Computed values

a learned potential (on structures that it relaxed and DFT didn't) gives BaPd3 [R-3m] (ion: H, by: interstitial, directions: 1) a migration barrier for interstitial H along the easiest path, by a learned potential of 0.39 eV.